Compound, Space group, Case, Method, Remark, Result
β-ZrF4 (-111) surface, -, "ligand transfer F* + AlCl(CH3)2 → CH3* + AlFCl(CH3), which hands CH3 to a top Zr atom (originally bonded to 6 F), in-plane supercell area: 1.80 nm2", RPBE//r²SCAN+rVV10, r2SCAN+rVV10 missed its lab check on barriers; a higher saddle may lie on the way; a lower path may exist; the barrier may be largely the molecule's release from another site, "intrinsic barrier from the adsorbed state 1.04 eV; ETS relative to the separated reactants 0.80 eV; activation energy of the reverse reaction, measured from the adsorbed products 0.60 eV"
Ni-doped Σ11 (332)[1-10] symmetric tilt grain boundary in bcc Mo, -, 1 solute atom per 0.93 nm², PBEsol, only its sign in r2SCAN was checked against measurements, "Rice-Wang strengthening energy per solute atom (positive = strengthening, negative = embrittling), solute in its most stable site on either fracture surface 0.12 eV"
amorphous phase of InGaZnO4 (270 K/ps quench), -, "O atom (bonded to 2 Ga and 1 Zn; 2.48 Å from the defect) at an O vacancy with one H 2.1 Å away (charge -1; as H on metal; the missing O was bonded to 1 Ga and 3 Zn; the metals nearest to the vacant site are Ga at 1.7 Å, Zn at 1.8 Å, Zn at 2.0 Å, Zn at 2.6 Å and Zn at 2.7 Å)", r2SCAN, "such values missed their lab check; a learned potential made the glass; it may ionize in a larger cell; metals trap two of the electrons, and in HSE06 such forms are almost never as stable as charge +1; includes a lasting rearrangement of the glass", nuclear quadrupole coupling constant C_Q of ¹⁷O 5.43 MHz; asymmetry parameter η of the electric field gradient tensor 0.59
N on O's site near the interface of amorphous HfO2 on amorphous In3GaZn2O8, -, "6.4 Å into the amorphous In3GaZn2O8 from interface 1, at a site bonded to 1 Ga + 2 In + 1 Zn, Fermi level at the VBM of amorphous In3GaZn2O8, against N2 molecules and O2 molecules", HISS, one site in one model; not checked against measurements, defect formation energy in charge state 0 5.02 eV; defect formation energy in charge state -1 7.41 eV
isolated Al adatom at the A step of stepped Zr(0001) (square microfacet), -, -, transition-state theory on RPBE with PBEsol's prefactor, the same calculation in r2SCAN+rVV10 missed its lab check on barriers; the program warned about an electronic state; the slab's magnetism may be an artefact, k_terrace per path for hopping (T = 25 °C) 3.5e+10 s⁻¹; k_terrace per path for hopping (T = 100 °C) 8.9e+10 s⁻¹
F⁻-induced Si–Ge bond scission in the SiGe model cluster Si(OH)F2-GeH3 in water, -, "associative pathway, 3 additional explicit waters, etchant concentration 1 mol/L", PBE0-D3(BJ)/SMD//B3LYP-D4, this method missed its lab check; the change with temperature is unreliable; ωB97M-V's barriers for Ge and SiGe are far above those from measured etch rates, log10 of the reaction rate per bond in 1/s from the Eyring equation at 80 °C with 1 M etchant 4.7
a 4-atom Re cluster on Rh(111), -, "lowest form found, unreacted with the surface", RPBE, the same calculation in r2SCAN+rVV10 missed its lab check, "energy gain per atom on clustering of isolated adatoms (positive if clustering is favorable) 0.90 eV; energy cost of splitting off one atom as an isolated adatom 1.26 eV; energy per atom above the bulk-metal reference 1.55 eV; binding energy per atom relative to free atoms (positive = bound) 5.49 eV; E_2 + E_2 − EN (adsorbed clusters, N the total number of atoms) 2.03 eV"
zinc-blende GaP, F-43m, "Cd on Ga's site, in its lowest form at each charge", r2SCAN, not checked against measurements, "V_rel (q = -1, EF = VBM) 8.7 Å3; relaxation volume ΔV_rel of the -1 charge state, Fermi energy at the conduction band edge 11.8 Å3; strain derivative of the defect formation energy, dE_f/dε, for biaxial tension in the (001) plane, q = -1, EF at the VBM -55 meV/%; strain sensitivity of the charged-state formation energy at the VBM, q = -1, uniaxial tensile stress along [110], signed per unit tensile strain -27 meV/%"
wurtzite-type AlN with indium substituted on 16.7% and yttrium on 16.7% of the cation sites, -, "stress-free, one Al32In8Y8N48 SQS, homogeneous ferroelectric reversal along the path through the layered-hexagonal nonpolar reference", r²SCAN+rVV10, not checked against measurements, "ferroelectric switching energy barrier 259.3 meV per formula unit; ΔE between final and initial polarization states, E_final − E_initial, with dopants kept on their original sites 0.1 meV per formula unit; spontaneous polarization Ps (half the switched charge along c) 116.9 μC/cm2"
Ge–Si bond oxidation by aqueous H2O2/HF in the Ge(OH)3-SiH3 cluster model of SiGe, -, stepwise oxidation by 1 molar preassociated etchant with 3 added explicit waters, PBE0-D3(BJ)/SMD//B3LYP-D4, "this method missed its lab check; no saddle was found, so a constrained structure stands in for it", Gibbs energy of the Ge–Si cleavage transition state (TS2) at 25 °C measured from the reactants at infinite separation 32.8 kJ mol⁻¹
isolated Zr atom on TiN(111) capped with a complete layer of O on the lattice sites of the next N layer, -, -, RPBE, the same calculation in r2SCAN+rVV10 missed its lab check on metal adatoms; an idealized termination, "Ead, free-atom reference (negative for exothermic adsorption) -5.816 eV"
rutile GeO2, -, "Fe_{Ge} defect, total spin moment of 2 μB in the 0 charge state and 3 μB in the -1 charge state, with a metastable structure in the -1 charge state", DD-r²SCAN + one-dimensional multiphonon theory with HSE06 coupling, "a lower electronic state was found; other routes probably dominate; such values missed their lab check badly, and real capture can be far faster", "direct nonradiative multiphonon hole capture cross section at T = 300 K, initial charge state -1 6.8e-22 cm²"
Mo substituting for Al at the Σ3 (112)[1-10] symmetric tilt grain boundary in CsCl-type IrAl, -, one solute atom per 0.88 nm², RPBE, not checked against measurements, "ΔW_sep per solute atom (Rice-Wang), as-cleaved solute site, negative for embrittlement 0.21 eV"
gaseous GaHF, -, name: fluorohydridogallium, binary-encounter-Bethe (BEB) theory on G0W0 levels//ωB97X-D3(BJ), not checked against measurements, 10 eV total electron ionisation (EI) cross-section 0.0884 Å²; 12 eV total electron ionisation (EI) cross-section 0.270 Å²; 15 eV total electron ionisation (EI) cross-section 0.660 Å²; 20 eV total electron ionisation (EI) cross-section 1.61 Å²; 30 eV total electron ionisation (EI) cross-section 2.95 Å²; 50 eV total electron ionisation (EI) cross-section 4.26 Å²
Co diffusion along the Σ9 (114)[1-10] symmetric tilt grain boundary in fcc Cu, -, -, PBEsol, the same calculation in r2SCAN missed its lab check, "activation energy for migration of the Co–vacancy pair on Cu sites along [1-10] 0.63 eV; activation energy for migration of the Co–vacancy pair on Cu sites along [22-1] 0.71 eV; Em(Co_i) along [1-10], interstitial or interstitialcy 0.55 eV; Em(Co_i) along [22-1], interstitial or interstitialcy 0.66 eV"
Ta2N, "P-31m, trigonal", "diffusion of interstitial He, slowest axis ∥ [001]", RPBE + harmonic transition-state theory on rescaled r²SCAN geometries and vibrations, "not checked against measurements; most of the impurity would be trapped at vacancies, so a measured diffusivity would be lower; reaching this path from the most stable site may cost more", "common logarithm of the diffusion constant in m² s⁻¹ at 100 °C -14.1; common logarithm of the diffusion constant in m² s⁻¹ at 400 °C -10.8; common logarithm of the diffusion constant in m² s⁻¹ at 800 °C -9.2; effective activation energy of diffusivity, −kB d(ln D)/d(1/T), at 400 °C 0.56 eV; log10 of the diffusion pre-exponential factor D0 (m²/s) at 400 °C -6.6"